Simulation summary

* Nb4B2SnSb in P-6m2: SevenNet-l3i5 (machine-learned potential) elastic constant C44 51.48 GPa, Poisson's ratio (Hill average) 0.363, longitudinal speed of sound in a polycrystal 5.082 km/s, transverse speed of sound in a polycrystal 2.354 km/s, elastic Debye temperature 308.7 K
* Cs3ClBr2 in P-3m1: MACE-MPA-0 (machine-learned potential) elastic constant C44 7.03 GPa, Poisson's ratio (Hill average) 0.312, longitudinal speed of sound in a polycrystal 2.261 km/s, transverse speed of sound in a polycrystal 1.183 km/s, elastic Debye temperature 108.8 K
* Ga2BP3 in P3m1: PET-OMAD-S (machine-learned potential) elastic constant C44 52.53 GPa, Poisson's ratio (Hill average) 0.255, Vickers hardness (empirical estimate) 8.619 GPa, longitudinal speed of sound in a polycrystal 6.638 km/s, transverse speed of sound in a polycrystal 3.806 km/s, elastic Debye temperature 488.8 K
* SnAgKF6 in P312: SevenNet-0+D3(BJ) (machine-learned potential) elastic constant C44 11.16 GPa, Poisson's ratio (Hill average) 0.356, longitudinal speed of sound in a polycrystal 2.948 km/s, transverse speed of sound in a polycrystal 1.392 km/s, elastic Debye temperature 177.3 K
* InCuAgHf in F-43m: DFT-PBEsol elastic constant C44 67.10 GPa, Drude plasma energy (mean over directions) 5.294 eV, resistivity times mean free path, ρλ (mean over directions) 13.05 10⁻¹⁶ Ω m², Poisson's ratio (Hill average) 0.368, longitudinal speed of sound in a polycrystal 4.011 km/s, transverse speed of sound in a polycrystal 1.830 km/s
* MgCa2S3 in P-3m1: SevenNet-0 (machine-learned potential) elastic constant C44 29.97 GPa, Poisson's ratio (Hill average) 0.313, longitudinal speed of sound in a polycrystal 6.229 km/s, transverse speed of sound in a polycrystal 3.251 km/s, elastic Debye temperature 389.8 K
* MgPt5 in P4/mmm: EAM (force field) elastic constant C44 34.48 GPa, Poisson's ratio (Hill average) 0.382, longitudinal speed of sound in a polycrystal 3.572 km/s, transverse speed of sound in a polycrystal 1.561 km/s, elastic Debye temperature 208.7 K
* LiCu2SbS4 in I-42m: DFT-PBEsol elastic constant C44 28.99 GPa, highest zone-centre vibration of the computed cell 394.5 cm⁻¹, energy of mixing from Cu3SbS4 and Li3SbS4 in the I-42m structure 3.215 meV/atom, Poisson's ratio (Hill average) 0.334, longitudinal speed of sound in a polycrystal 4.652 km/s, transverse speed of sound in a polycrystal 2.323 km/s
* SnAgCuBeTe4 in I-4: MACE-MPA-0 (machine-learned potential) elastic constant C44 23.81 GPa, highest zone-centre vibration of the computed cell 446.5 cm⁻¹, energy of mixing from BeCu2SnTe4 and BeAg2SnTe4 in the I-4 structure -0.812 meV/atom, Poisson's ratio (Hill average) 0.326, longitudinal speed of sound in a polycrystal 3.432 km/s, transverse speed of sound in a polycrystal 1.745 km/s
* AuIr2Y3 in P4/mmm: MACE-MPA-0 (machine-learned potential) elastic constant C44 43.50 GPa, Poisson's ratio (Hill average) 0.351, longitudinal speed of sound in a polycrystal 3.766 km/s, transverse speed of sound in a polycrystal 1.805 km/s, elastic Debye temperature 217.6 K
* Ru2NiGa in P4/mmm: PET-OMat-S (machine-learned potential) elastic constant C44 154.7 GPa, Poisson's ratio (Hill average) 0.314, longitudinal speed of sound in a polycrystal 5.772 km/s, transverse speed of sound in a polycrystal 3.004 km/s, elastic Debye temperature 424.5 K
* Al3As2Sb in P3m1: PET-OMAD-S (machine-learned potential) elastic constant C44 29.62 GPa, Poisson's ratio (Hill average) 0.271, Vickers hardness (empirical estimate) 4.933 GPa, longitudinal speed of sound in a polycrystal 5.152 km/s, transverse speed of sound in a polycrystal 2.886 km/s, elastic Debye temperature 327.6 K
* LaYIrPd in F-43m: DFT-PBEsol elastic constant C44 27.28 GPa, Drude plasma energy (mean over directions) 5.012 eV, resistivity times mean free path, ρλ (mean over directions) 11.89 10⁻¹⁶ Ω m², Poisson's ratio (Hill average) 0.375, longitudinal speed of sound in a polycrystal 3.779 km/s, transverse speed of sound in a polycrystal 1.690 km/s
* KCsLi2S2 in P4mm: PET-MAD-S 1.6 (machine-learned potential) elastic constant C44 10.39 GPa, Poisson's ratio (Hill average) 0.235, longitudinal speed of sound in a polycrystal 3.860 km/s, transverse speed of sound in a polycrystal 2.270 km/s, elastic Debye temperature 258.1 K
* SnSc2MgN4 in I-42m: PET-OMat-S (machine-learned potential) elastic constant C44 65.51 GPa, Poisson's ratio (Hill average) 0.325, longitudinal speed of sound in a polycrystal 6.797 km/s, transverse speed of sound in a polycrystal 3.461 km/s, elastic Debye temperature 472.6 K
* Ga2In5As3P4 in R3m: DFT-PBEsol elastic constant C44 28.93 GPa, Poisson's ratio (Hill average) 0.284, Vickers hardness (empirical estimate) 4.898 GPa, longitudinal speed of sound in a polycrystal 4.623 km/s, transverse speed of sound in a polycrystal 2.538 km/s, elastic Debye temperature 288.0 K
* Ga2Ti4CN in P-3m1: DFT-PBEsol elastic constant C44 124.3 GPa, Poisson's ratio (Hill average) 0.205, longitudinal speed of sound in a polycrystal 7.416 km/s, transverse speed of sound in a polycrystal 4.515 km/s, elastic Debye temperature 631.4 K
* SnAg2Mg in P4/mmm: SevenNet-l3i5 (machine-learned potential) elastic constant C44 11.42 GPa, Poisson's ratio (Hill average) 0.436, longitudinal speed of sound in a polycrystal 3.143 km/s, transverse speed of sound in a polycrystal 1.056 km/s, elastic Debye temperature 131.2 K
* AlInHf4 in P-6m2: PET-OMat-S (machine-learned potential) elastic constant C44 49.81 GPa, Poisson's ratio (Hill average) 0.289, longitudinal speed of sound in a polycrystal 3.930 km/s, transverse speed of sound in a polycrystal 2.140 km/s, elastic Debye temperature 258.1 K
* AlGa4P5 in R3m: PET-MAD-S 1.6+D3(BJ) (machine-learned potential) elastic constant C44 43.42 GPa, Poisson's ratio (Hill average) 0.247, Vickers hardness (empirical estimate) 7.498 GPa, longitudinal speed of sound in a polycrystal 6.217 km/s, transverse speed of sound in a polycrystal 3.602 km/s, elastic Debye temperature 438.5 K
* CdSb2 in I4_122: PET-OMAD-S (machine-learned potential) elastic constant C44 21.11 GPa, Poisson's ratio (Hill average) 0.310
* Co5Mo in P-62m: EAM (force field) elastic constant C44 46.16 GPa, Poisson's ratio (Hill average) 0.404, longitudinal speed of sound in a polycrystal 4.874 km/s, transverse speed of sound in a polycrystal 1.953 km/s, elastic Debye temperature 288.8 K
* CaLiBN2 in I-4m2: PET-MAD-S 1.6 (machine-learned potential) elastic constant C44 3.90 GPa, Poisson's ratio (Hill average) 0.412, longitudinal speed of sound in a polycrystal 6.703 km/s, transverse speed of sound in a polycrystal 2.588 km/s, elastic Debye temperature 345.3 K
* Al2NP in P3m1: DFT-PBEsol elastic constant C44 48.86 GPa, Poisson's ratio (Hill average) 0.295, Vickers hardness (empirical estimate) 8.382 GPa, longitudinal speed of sound in a polycrystal 8.336 km/s, transverse speed of sound in a polycrystal 4.494 km/s, elastic Debye temperature 606.3 K
* AlInTi4C2 in P-6m2: PET-MAD-S 1.6 (machine-learned potential) elastic constant C44 104.9 GPa, Poisson's ratio (Hill average) 0.190, longitudinal speed of sound in a polycrystal 7.274 km/s, transverse speed of sound in a polycrystal 4.501 km/s, elastic Debye temperature 606.8 K
* ZnCd5SSe5 in R3: PET-MAD-S 1.6 (machine-learned potential) elastic constant C44 12.86 GPa, Poisson's ratio (Hill average) 0.359, longitudinal speed of sound in a polycrystal 3.685 km/s, transverse speed of sound in a polycrystal 1.726 km/s, elastic Debye temperature 192.6 K
* In5P2Sb3 in R3m: DFT-PBEsol elastic constant C44 20.43 GPa, Poisson's ratio (Hill average) 0.302, Vickers hardness (empirical estimate) 3.386 GPa, longitudinal speed of sound in a polycrystal 3.826 km/s, transverse speed of sound in a polycrystal 2.038 km/s, elastic Debye temperature 216.3 K
* MgIr3V2 in P4/mmm: SevenNet-l3i5 (machine-learned potential) elastic constant C44 106.6 GPa, Poisson's ratio (Hill average) 0.331, longitudinal speed of sound in a polycrystal 4.827 km/s, transverse speed of sound in a polycrystal 2.425 km/s, elastic Debye temperature 331.1 K
* GaNiSb in R-3m: PET-OMat-S (machine-learned potential) elastic constant C44 26.14 GPa, Poisson's ratio (Hill average) 0.387, longitudinal speed of sound in a polycrystal 3.952 km/s, transverse speed of sound in a polycrystal 1.694 km/s, elastic Debye temperature 215.8 K
* Ga4InBAs6 in P3m1: PET-MAD-S 1.6+D3(BJ) (machine-learned potential) elastic constant C44 37.03 GPa, Poisson's ratio (Hill average) 0.255, Vickers hardness (empirical estimate) 6.250 GPa, longitudinal speed of sound in a polycrystal 4.816 km/s, transverse speed of sound in a polycrystal 2.762 km/s, elastic Debye temperature 327.1 K
* Cu2LuLaO2Te2 in P4mm: MACE-MPA-0 (machine-learned potential) elastic constant C44 3.61 GPa, Poisson's ratio (Hill average) 0.395
* ZrNbRuC in P-6m2: PET-MAD-S 1.6 (machine-learned potential) elastic constant C44 35.61 GPa, Poisson's ratio (Hill average) 0.344, longitudinal speed of sound in a polycrystal 6.046 km/s, transverse speed of sound in a polycrystal 2.946 km/s, elastic Debye temperature 402.4 K